Calculated properties

With rev-vdW-DF2, we obtain for atomic H on the Si-terminated C54-TiSi2(111) surface (axes a < b < c, 1.5 H atoms/nm², most stable site) (remark: the clean surface is partly reconstructed) a vertical offset of H above the highest atoms of the clean substrate of 0.55 angstrom, a distance from the hydrogen atom to its nearest silicon neighbor of 1.64 angstrom, a distance from the hydrogen atom to its nearest titanium neighbor of 1.93 angstrom and a Bader effective charge of H of -0.58 e.